[r2SCAN] Hf3S8Sn2 (space group C2/m): average volume of hafnium atoms by Bader partitioning = 12.3 Å^3, average volume of tin atoms by Bader partitioning = 25.4 Å^3, average volume of sulfur atoms by Bader partitioning = 29.5 Å^3
[r2SCAN] GaIrMnV (space group I-4m2): average volume of vanadium atoms by Bader partitioning = 10.1 Å^3, average volume of manganese atoms by Bader partitioning = 11.4 Å^3, average volume of iridium atoms by Bader partitioning = 20.5 Å^3, average volume of gallium atoms by Bader partitioning = 12.9 Å^3
[r2SCAN] CMn3Zn (space group Pm-3m): average volume of manganese atoms by Bader partitioning = 11.7 Å^3, average volume of zinc atoms by Bader partitioning = 16.8 Å^3, average volume of carbon atoms by Bader partitioning = 10.6 Å^3
[r2SCAN] Pt6AgZn10 (space group P-31m): average volume of platinum atoms by Bader partitioning = 20.1 Å^3, average volume of silver atoms by Bader partitioning = 16.7 Å^3, average volume of zinc atoms by Bader partitioning = 11.5 Å^3
[r2SCAN+rVV10] Cl4ReTe2 (space group I-4): average volume of rhenium atoms by Bader partitioning = 15.3 Å^3, average volume of tellurium atoms by Bader partitioning = 27.6 Å^3, average volume of chlorine atoms by Bader partitioning = 31.3 Å^3
[r2SCAN] MnRhV2 (space group P4/mmm): average volume of vanadium atoms by Bader partitioning = 10.7 Å^3, average volume of manganese atoms by Bader partitioning = 14.3 Å^3, average volume of rhodium atoms by Bader partitioning = 18.4 Å^3
[r2SCAN] CaRuY3 (space group C2/m): average volume of calcium atoms by Bader partitioning = 22.6 Å^3, average volume of yttrium atoms by Bader partitioning = 29.4 Å^3, average volume of ruthenium atoms by Bader partitioning = 41.1 Å^3
[r2SCAN] Ge2MgZr2 (space group P4/mbm): average volume of magnesium atoms by Bader partitioning = 7.5 Å^3, average volume of zirconium atoms by Bader partitioning = 17.1 Å^3, average volume of germanium atoms by Bader partitioning = 27.1 Å^3